Simulation summary

| Formula | Symmetry | System | Method | Remark | Result |
|---|---|---|---|---|---|
| CdI2-type SiS2 | P-3m1 | CB electrons | r2SCAN + spin-orbit coupling | - | Seebeck coefficient S at room temperature and doping concentration 1e+18 cm⁻³ -590 μV/K; Seebeck coefficient S at room temperature and doping concentration 1e+19 cm⁻³ -392 μV/K; Seebeck coefficient S at room temperature and doping concentration 1e+20 cm⁻³ -199 μV/K; Seebeck coefficient S at room temperature and doping concentration 1e+21 cm⁻³ -50 μV/K |
| PdSnS3 | C2/m | p-type carriers | HSE06 + spin-orbit coupling | - | Seebeck coefficient S at room temperature and doping concentration 1e+18 cm⁻³ 515 μV/K; Seebeck coefficient S at room temperature and doping concentration 1e+19 cm⁻³ 318 μV/K; Seebeck coefficient S at room temperature and doping concentration 1e+20 cm⁻³ 133 μV/K; Seebeck coefficient S at room temperature and doping concentration 1e+21 cm⁻³ 28 μV/K |
| Ba2SrTi3O9 | Cmm2 | holes | HSE06 + spin-orbit coupling | - | Seebeck coefficient S at room temperature and doping concentration 1e+18 cm⁻³ 631 μV/K; Seebeck coefficient S at room temperature and doping concentration 1e+19 cm⁻³ 433 μV/K; Seebeck coefficient S at room temperature and doping concentration 1e+20 cm⁻³ 241 μV/K; Seebeck coefficient S at room temperature and doping concentration 1e+21 cm⁻³ 73 μV/K |
| Ag2CdSiTe4 | I-42m | CB electrons | r2SCAN + spin-orbit coupling | The undoped crystal's own electrons and holes change the coefficient by 10 μV/K or more up to 10¹⁸ per cm³ at 900 K, and the second set's often at heavier doping and lower temperature too. Those values hang on the gap, and on giving electrons and holes the same relaxation time. r2SCAN usually makes a gap too narrow. HSE06 gives these bands a gap of 0.90 eV | Seebeck coefficient S at room temperature and doping concentration 1e+18 cm⁻³ -196 μV/K; Seebeck coefficient S at room temperature and doping concentration 1e+19 cm⁻³ -75 μV/K; Seebeck coefficient S at room temperature and doping concentration 1e+20 cm⁻³ -61 μV/K |
| ZnIn2SnSb4 | I-42m | electrons | HSE06 + spin-orbit coupling | - | Seebeck coefficient S at room temperature and doping concentration 1e+18 cm⁻³ -86 μV/K; Seebeck coefficient S at room temperature and doping concentration 1e+19 cm⁻³ -84 μV/K; Seebeck coefficient S at room temperature and doping concentration 1e+20 cm⁻³ -50 μV/K |
| MoSeS | P-6m2 | p-type carriers | r2SCAN + spin-orbit coupling | The undoped crystal's own electrons and holes change the coefficient by 10 μV/K or more up to 10¹⁸ per cm³ at 600 K and up to 10¹⁹ at 900 K, and the second set's often at heavier doping and lower temperature too. Those values hang on the gap, and on giving electrons and holes the same relaxation time. r2SCAN usually makes a gap too narrow. HSE06 gives these bands a gap of 0.97 eV | Seebeck coefficient S at room temperature and doping concentration 1e+18 cm⁻³ 481 μV/K; Seebeck coefficient S at room temperature and doping concentration 1e+19 cm⁻³ 288 μV/K; Seebeck coefficient S at room temperature and doping concentration 1e+20 cm⁻³ 138 μV/K; Seebeck coefficient S at room temperature and doping concentration 1e+21 cm⁻³ 40 μV/K |
| Mg2Zn3SeS4 | I-4m2 | holes | r2SCAN + spin-orbit coupling | - | Seebeck coefficient S at room temperature and doping concentration 1e+18 cm⁻³ 628 μV/K; Seebeck coefficient S at room temperature and doping concentration 1e+19 cm⁻³ 431 μV/K; Seebeck coefficient S at room temperature and doping concentration 1e+20 cm⁻³ 244 μV/K; Seebeck coefficient S at room temperature and doping concentration 1e+21 cm⁻³ 112 μV/K |
| NaAlGe | P4/nmm | p-type carriers | r2SCAN + spin-orbit coupling | The undoped crystal's own electrons and holes change the coefficient by 10 μV/K or more up to 10²⁰ per cm³ at 300 K, up to 10²¹ at 600 K and up to 10²¹ at 900 K, and the second set's often at heavier doping and lower temperature too. Those values hang on the overlap, and on giving electrons and holes the same relaxation time. r2SCAN can close a real gap. HSE06 gives these bands no gap | Seebeck coefficient S at room temperature and doping concentration 1e+18 cm⁻³ 36 μV/K; Seebeck coefficient S at room temperature and doping concentration 1e+19 cm⁻³ 37 μV/K; Seebeck coefficient S at room temperature and doping concentration 1e+20 cm⁻³ 43 μV/K; Seebeck coefficient S at room temperature and doping concentration 1e+21 cm⁻³ 35 μV/K |
| Bi2Sn3Se6 | R-3m | CB electrons | r2SCAN + spin-orbit coupling | The undoped crystal's own electrons and holes change the coefficient by 10 μV/K or more up to 10²⁰ per cm³ at 300 K, up to 10²⁰ at 600 K and up to 10²⁰ at 900 K, and the second set's often at heavier doping and lower temperature too. Those values, of which some even have their sign reversed, hang on the overlap, and on giving electrons and holes the same relaxation time. r2SCAN can close a real gap. HSE06 gives these bands a gap of 0.06 eV | Seebeck coefficient S at room temperature and doping concentration 1e+18 cm⁻³ 102 μV/K; Seebeck coefficient S at room temperature and doping concentration 1e+19 cm⁻³ 64 μV/K; Seebeck coefficient S at room temperature and doping concentration 1e+20 cm⁻³ -86 μV/K |
| MgCd2O3 | P-3m1 | p-type carriers | HSE06 + spin-orbit coupling | - | Seebeck coefficient S at room temperature and doping concentration 1e+18 cm⁻³ 776 μV/K; Seebeck coefficient S at room temperature and doping concentration 1e+19 cm⁻³ 578 μV/K; Seebeck coefficient S at room temperature and doping concentration 1e+20 cm⁻³ 380 μV/K; Seebeck coefficient S at room temperature and doping concentration 1e+21 cm⁻³ 187 μV/K |
| Ba2SnTe2S2 | P21/m | p-type carriers | r2SCAN + spin-orbit coupling | The undoped crystal's own electrons and holes change the coefficient by 10 μV/K or more up to 10¹⁸ per cm³ at 900 K, and the second set's often at heavier doping and lower temperature too. Those values hang on the gap, and on giving electrons and holes the same relaxation time. r2SCAN usually makes a gap too narrow. HSE06 gives these bands a gap of 1.30 eV | Seebeck coefficient S at room temperature and doping concentration 1e+18 cm⁻³ 428 μV/K; Seebeck coefficient S at room temperature and doping concentration 1e+19 cm⁻³ 237 μV/K; Seebeck coefficient S at room temperature and doping concentration 1e+20 cm⁻³ 90 μV/K; Seebeck coefficient S at room temperature and doping concentration 1e+21 cm⁻³ 16 μV/K |
| Li2O | P42/mnm | holes | HSE06 + spin-orbit coupling | - | Seebeck coefficient S at room temperature and doping concentration 1e+18 cm⁻³ 605 μV/K; Seebeck coefficient S at room temperature and doping concentration 1e+19 cm⁻³ 407 μV/K; Seebeck coefficient S at room temperature and doping concentration 1e+20 cm⁻³ 217 μV/K; Seebeck coefficient S at room temperature and doping concentration 1e+21 cm⁻³ 73 μV/K |
| AuP | Imma | CB electrons | HSE06 + spin-orbit coupling | - | Seebeck coefficient S at room temperature and doping concentration 1e+18 cm⁻³ -367 μV/K; Seebeck coefficient S at room temperature and doping concentration 1e+19 cm⁻³ -182 μV/K; Seebeck coefficient S at room temperature and doping concentration 1e+20 cm⁻³ -57 μV/K |
| SrTiO3 | R-3c | holes | HSE06 + spin-orbit coupling | - | Seebeck coefficient S at room temperature and doping concentration 1e+18 cm⁻³ 741 μV/K; Seebeck coefficient S at room temperature and doping concentration 1e+19 cm⁻³ 543 μV/K; Seebeck coefficient S at room temperature and doping concentration 1e+20 cm⁻³ 346 μV/K; Seebeck coefficient S at room temperature and doping concentration 1e+21 cm⁻³ 159 μV/K |
| Tl2PbMo2O8 | R-3m | p-type carriers | r2SCAN + spin-orbit coupling | - | Seebeck coefficient S at room temperature and doping concentration 1e+18 cm⁻³ 732 μV/K; Seebeck coefficient S at room temperature and doping concentration 1e+19 cm⁻³ 534 μV/K; Seebeck coefficient S at room temperature and doping concentration 1e+20 cm⁻³ 338 μV/K; Seebeck coefficient S at room temperature and doping concentration 1e+21 cm⁻³ 150 μV/K |
| La2Ti3O9 | P-1 | CB electrons | HSE06 + spin-orbit coupling | - | Seebeck coefficient S at room temperature and doping concentration 1e+18 cm⁻³ -667 μV/K; Seebeck coefficient S at room temperature and doping concentration 1e+19 cm⁻³ -468 μV/K; Seebeck coefficient S at room temperature and doping concentration 1e+20 cm⁻³ -270 μV/K; Seebeck coefficient S at room temperature and doping concentration 1e+21 cm⁻³ -70 μV/K |
| LaYO2 | R-3m | CB electrons | r2SCAN + spin-orbit coupling | The undoped crystal's own electrons and holes change the coefficient by 10 μV/K or more up to 10²⁰ per cm³ at 300 K, up to 10²¹ at 600 K and up to 10²¹ at 900 K, and the second set's often at heavier doping and lower temperature too. Those values hang on the overlap, and on giving electrons and holes the same relaxation time. r2SCAN can close a real gap. HSE06 gives these bands no gap | Seebeck coefficient S at room temperature and doping concentration 1e+18 cm⁻³ -13 μV/K; Seebeck coefficient S at room temperature and doping concentration 1e+19 cm⁻³ -14 μV/K; Seebeck coefficient S at room temperature and doping concentration 1e+20 cm⁻³ -23 μV/K; Seebeck coefficient S at room temperature and doping concentration 1e+21 cm⁻³ -45 μV/K |
| TiIrZnAl | F-43m | CB electrons | r2SCAN + spin-orbit coupling | The undoped crystal's own electrons and holes change the coefficient by 10 μV/K or more up to 10¹⁹ per cm³ at 600 K and up to 10²⁰ at 900 K, and the second set's often at heavier doping and lower temperature too. Those values, of which some even have their sign reversed, hang on the gap, and on giving electrons and holes the same relaxation time. HSE06 gives these bands a gap of 0.71 eV | Seebeck coefficient S at room temperature and doping concentration 1e+18 cm⁻³ -634 μV/K; Seebeck coefficient S at room temperature and doping concentration 1e+19 cm⁻³ -445 μV/K; Seebeck coefficient S at room temperature and doping concentration 1e+20 cm⁻³ -252 μV/K; Seebeck coefficient S at room temperature and doping concentration 1e+21 cm⁻³ -96 μV/K |
| ε-In2S3 | - | p-type carriers | r2SCAN + spin-orbit coupling | The undoped crystal's own electrons and holes change the coefficient by 10 μV/K or more up to 10¹⁸ per cm³ at 900 K, and the second set's often at heavier doping and lower temperature too. Those values hang on the gap, and on giving electrons and holes the same relaxation time. r2SCAN usually makes a gap too narrow. HSE06 gives these bands a gap of 1.40 eV | Seebeck coefficient S at room temperature and doping concentration 1e+18 cm⁻³ 637 μV/K; Seebeck coefficient S at room temperature and doping concentration 1e+19 cm⁻³ 439 μV/K; Seebeck coefficient S at room temperature and doping concentration 1e+20 cm⁻³ 246 μV/K; Seebeck coefficient S at room temperature and doping concentration 1e+21 cm⁻³ 86 μV/K |
| RbBe2(BO3)F2 | R-3c | p-type carriers | r2SCAN + spin-orbit coupling | - | Seebeck coefficient S at room temperature and doping concentration 1e+18 cm⁻³ 716 μV/K; Seebeck coefficient S at room temperature and doping concentration 1e+19 cm⁻³ 518 μV/K; Seebeck coefficient S at room temperature and doping concentration 1e+20 cm⁻³ 321 μV/K; Seebeck coefficient S at room temperature and doping concentration 1e+21 cm⁻³ 133 μV/K |
| Mg2HgTe3 | Cc | CB electrons | r2SCAN + spin-orbit coupling | - | Seebeck coefficient S at room temperature and doping concentration 1e+18 cm⁻³ -270 μV/K; Seebeck coefficient S at room temperature and doping concentration 1e+19 cm⁻³ -106 μV/K; Seebeck coefficient S at room temperature and doping concentration 1e+20 cm⁻³ -43 μV/K |
| lakargiite (CaZrO3) | - | p-type carriers | HSE06 + spin-orbit coupling | - | Seebeck coefficient S at room temperature and doping concentration 1e+18 cm⁻³ 644 μV/K; Seebeck coefficient S at room temperature and doping concentration 1e+19 cm⁻³ 447 μV/K; Seebeck coefficient S at room temperature and doping concentration 1e+20 cm⁻³ 263 μV/K; Seebeck coefficient S at room temperature and doping concentration 1e+21 cm⁻³ 138 μV/K |
| HoWO4Cl | C2/m | CB electrons | HSE06 | - | Seebeck coefficient S at room temperature and doping concentration 1e+18 cm⁻³ -524 μV/K; Seebeck coefficient S at room temperature and doping concentration 1e+19 cm⁻³ -328 μV/K; Seebeck coefficient S at room temperature and doping concentration 1e+20 cm⁻³ -147 μV/K; Seebeck coefficient S at room temperature and doping concentration 1e+21 cm⁻³ -36 μV/K |
| Zn(NH3)CO3 | Pna21 | electrons | HSE06 + spin-orbit coupling | - | Seebeck coefficient S at room temperature and doping concentration 1e+18 cm⁻³ -433 μV/K; Seebeck coefficient S at room temperature and doping concentration 1e+19 cm⁻³ -240 μV/K; Seebeck coefficient S at room temperature and doping concentration 1e+20 cm⁻³ -83 μV/K |
| C16H22CdN4O8 | P-1 | p-type carriers | r2SCAN + spin-orbit coupling | - | Seebeck coefficient S at room temperature and doping concentration 1e+18 cm⁻³ 642 μV/K; Seebeck coefficient S at room temperature and doping concentration 1e+19 cm⁻³ 444 μV/K; Seebeck coefficient S at room temperature and doping concentration 1e+20 cm⁻³ 246 μV/K; Seebeck coefficient S at room temperature and doping concentration 1e+21 cm⁻³ 54 μV/K |
| weberite-type Na2Te2O7 | - | p-type carriers | HSE06 + spin-orbit coupling | - | Seebeck coefficient S at room temperature and doping concentration 1e+18 cm⁻³ 748 μV/K; Seebeck coefficient S at room temperature and doping concentration 1e+19 cm⁻³ 550 μV/K; Seebeck coefficient S at room temperature and doping concentration 1e+20 cm⁻³ 351 μV/K; Seebeck coefficient S at room temperature and doping concentration 1e+21 cm⁻³ 150 μV/K |
| Li2O2 | Pnma | p-type carriers | r2SCAN + spin-orbit coupling | - | Seebeck coefficient S at room temperature and doping concentration 1e+18 cm⁻³ 659 μV/K; Seebeck coefficient S at room temperature and doping concentration 1e+19 cm⁻³ 462 μV/K; Seebeck coefficient S at room temperature and doping concentration 1e+20 cm⁻³ 271 μV/K; Seebeck coefficient S at room temperature and doping concentration 1e+21 cm⁻³ 111 μV/K |
| MgTa2S4 | Imm2 | p-type carriers | r2SCAN + spin-orbit coupling | The undoped crystal's own electrons and holes change the coefficient by 10 μV/K or more up to 10¹⁸ per cm³ at 300 K, up to 10¹⁹ at 600 K and up to 10²⁰ at 900 K, and the second set's often at heavier doping and lower temperature too. Those values, of which some even have their sign reversed, hang on the gap, and on giving electrons and holes the same relaxation time. r2SCAN usually makes a gap too narrow. HSE06 gives these bands a gap of 0.48 eV | Seebeck coefficient S at room temperature and doping concentration 1e+18 cm⁻³ 394 μV/K; Seebeck coefficient S at room temperature and doping concentration 1e+19 cm⁻³ 235 μV/K; Seebeck coefficient S at room temperature and doping concentration 1e+20 cm⁻³ 84 μV/K; Seebeck coefficient S at room temperature and doping concentration 1e+21 cm⁻³ 32 μV/K |
| Y3CuSnS7 | P63 | CB electrons | r2SCAN + spin-orbit coupling | - | Seebeck coefficient S at room temperature and doping concentration 1e+18 cm⁻³ -546 μV/K; Seebeck coefficient S at room temperature and doping concentration 1e+19 cm⁻³ -349 μV/K; Seebeck coefficient S at room temperature and doping concentration 1e+20 cm⁻³ -166 μV/K; Seebeck coefficient S at room temperature and doping concentration 1e+21 cm⁻³ -48 μV/K |
| BaAl2Si2 | I4/mmm | holes | HSE06 + spin-orbit coupling | - | Seebeck coefficient S at room temperature and doping concentration 1e+18 cm⁻³ 4 μV/K; Seebeck coefficient S at room temperature and doping concentration 1e+19 cm⁻³ 4 μV/K; Seebeck coefficient S at room temperature and doping concentration 1e+20 cm⁻³ 5 μV/K; Seebeck coefficient S at room temperature and doping concentration 1e+21 cm⁻³ 3 μV/K |
| ZnZrNb2O8 | P2 | CB electrons | r2SCAN + spin-orbit coupling | - | Seebeck coefficient S at room temperature and doping concentration 1e+18 cm⁻³ -698 μV/K; Seebeck coefficient S at room temperature and doping concentration 1e+19 cm⁻³ -500 μV/K; Seebeck coefficient S at room temperature and doping concentration 1e+20 cm⁻³ -306 μV/K; Seebeck coefficient S at room temperature and doping concentration 1e+21 cm⁻³ -134 μV/K |
| Ba2ZrSe2S2 | I4/mmm | p-type carriers | HSE06 + spin-orbit coupling | - | Seebeck coefficient S at room temperature and doping concentration 1e+18 cm⁻³ 494 μV/K; Seebeck coefficient S at room temperature and doping concentration 1e+19 cm⁻³ 305 μV/K; Seebeck coefficient S at room temperature and doping concentration 1e+20 cm⁻³ 171 μV/K; Seebeck coefficient S at room temperature and doping concentration 1e+21 cm⁻³ 72 μV/K |